First-principles data

According to TASK on r²SCAN+rVV10 geometries, a shorted capacitor of wurtzite AlN (0001) on Pt(111) and under Ti-ended TiN(111) (8 cation planes thick, fcc Pt and rock-salt TiN strained to fit the film, abrupt single-domain model, at the top electrode) (remark: the same calculation in r2SCAN+rVV10 missed its lab check; an electrode reconstructed; includes any change in the interface's bonding) has a Φ$_{n}$(P away from electrode) − Φ$_{n}$(P toward electrode) of -0.61 eV.
According to TASK on r²SCAN geometries, InAs (F-43m) with Al replacing 3.12% of the In atoms (5.6×10²⁰ cm⁻³) (neutral dopant repeated periodically, cell clamped at the dopant-free r2SCAN+rVV10 lattice, SO coupling ignored) (remark: not checked against measurements) has an impurity potential seen by electrons 1.27 eV from E$_{C}$ at a crystal momentum transfer of 0.90 Å⁻¹ (rms matrix element × V$_{cell}$) of 38 eV Å³.
According to r²SCAN+rVV10//rev-vdW-DF2, surface decomposition of CHOH* to COH* + H* on the Al termination of Ni$_{2}$Al$_{3}$(10-11) (remark: the same calculation in rev-vdW-DF2 missed its lab check) has an intrinsic activation energy of the surface step, from the adsorbed reactant of 1.58 eV.
At the PBE0-D4//rev-vdW-DF2 level, the sublimation Ag2(C10H19N2)2(s) → Ag2(C10H19N2)2(g) (C10H19N2 has SMILES CC(C)(C)N=C1CCC(C)(C)[N-]1) (molecular crystal, space group P21/c, 2 formula units per primitive cell) (remark: the same calculation in rev-vdW-DF2 missed its lab check on differences between like compounds) shows an enthalpy of sublimation at 298 K of 138.9 kJ mol⁻¹.
At the r2SCAN level, the (Mg$_\text{Si}$ + Va$_\text{C}$) complex in 4H-SiC (4H polytype, charge -2, on the C site with 4 Si at 1.88 to 1.90 Å and the Si site with 4 C at 1.88 to 1.89 Å, atom: C with 3 Si at 1.81 to 1.82 Å and 1 Mg at 2.10 Å, 2.1 Å from the defect) (remark: the vacancy's electrons may be shared out unevenly) shows a ground-state Bader charge of C of -2.75 e and a shift in the QTAIM atomic charge of C from its value in the defect-free crystal of -0.02 e.
At the rev-vdW-DF2 level, CH$_{3}$CH$_{2}$O* on Ru(0001) bearing 1.9 pre-adsorbed 1,3-cyclohexadiene (chd) molecules per nm² (1.59 nm² cell, chd: 1,3-cyclohexadiene) (remark: this method missed its lab check on clean surfaces; the clean surface's cell may differ in width) shows an E$_{ads}$ − E$_{ads}$(clean surface), positive if weaker of 0.18 eV.
At the r²SCAN ΔSCF level, an In atom (neighbours O at 2.10, 2.10, 2.21, 2.27 and 2.50 Å; H at 1.84 Å; nearest metal Ga at 3.10 Å; 1.84 Å from the defect) at interstitial H (charge -1; as H on metal; nearest metals In at 1.8 Å, In at 2.3 Å, Ga at 2.4 Å, Ga at 2.6 Å and Ga at 2.9 Å) in amorphous indium-gallium oxide (3:1 In:Ga) (remark: not checked against measurements; a learned potential made the glass; it may ionize in a larger cell; usually not the lowest form at this charge; without the cell's charged background, about 0.2 eV higher per unit of positive charge) shows a ΔBE(In 3d) relative to the In mean in the defect-free film of -0.61 eV.
At the r²SCAN+rVV10//rev-vdW-DF2 level, Al(CH$_{3}$)$_{2}$Cl adsorbed on (111)-oriented, Al/Sc-terminated Al$_{3}$Sc after prior adsorption of 5.2 I atoms per nm² (periodic surface cell of 1.16 square nanometres) (remark: the same calculation in rev-vdW-DF2 missed its lab check on clean surfaces; the layer rearranges into a higher form than its reference, and a lower one may exist; an adsorbed state may be short-lived) shows an E$_{ads}$ − E$_{ads}$(clean surface), positive if weaker of 0.53 eV.
At the HSE06 level, a W$_\text{Cd}$ center in cubic CdTe (minimum-energy configuration at every charge state) (remark: not checked against measurements) shows a relaxation volume of the defect with charge 0 of -6.6 Å^3, a minimum dE_f/dε over defect orientations for biaxial tensile strain in the (001) plane, charge state 0 of -45 meV/%, a biaxial strain coefficient of the defect formation energy ((001) plane, tensile positive), highest value over all orientations, charge state 0 of 40 meV/%, a rate of change of the formation energy with uniaxial-stress tensile strain along [110], q = 0, lowest value over orientations of -22 meV/% and a dE_f/dε for uniaxial stress ∥ [110] (ε > 0 in tension, q = 0, max. over orientations) of 20 meV/%.
According to HSE06, a vacant Ge site near the boundary between GeO$_{2}$ and a Ge(001) substrate (d = 2.1 Å into Ge from interface 1, 4 bonded Ge neighbours) (remark: one site in one model; one charge is only metastable; the defect moves or rebonds away from this site; includes a wider rearrangement of the stack; its rebonding leaves an atom further out short of a bond; not converged with the cell's size; this method missed its lab check; includes rebonding) has a mass-weighted atomic displacement on charge capture or emission, ΔQ (-2/-4) of 38.4 amu^½ Å.
According to r²SCAN ΔSCF on HSE06 geometries, a Si atom (bonded to 3 Si at 2.35 Å and 1 Ge at 2.39 Å; 2.4 Å from the defect's centre; 7.6 Å into the Si0.75Ge0.25 from the other interface) at interstitial H (charge -1; 7.8 Å into the Si0.75Ge0.25 from the interface) in a stack of heteroepitaxial Si$_{0.75}$Ge$_{0.25}$ on Si(001) constrained to the substrate's in-plane lattice constant (remark: atoms' shifts narrowly missed their lab check; one small model of the interface; the frozen core made Si's shifts 12% too large in test molecules) has a Si 2p core-level shift relative to the same atom in the defect-free structure of -0.33 eV.
At the HSE06 on r²SCAN geometries level, the recoil ejection of MgCl from the surface of MgO(100) after 0.7 per nm² O-to-2 Cl replacements on the bare surface (kick along the outward normal to the entire MgCl group with the ligands it shares with neighbours, 4 Mg–O and 3 Cl–Mg surface bonds, Mg 2.45 Å beneath the top atom, cell area 1.41 nm², 0 K) (remark: not checked against measurements) shows a ΔE for removal of neutral MgCl to infinity (all atoms frozen) of 10.64 eV.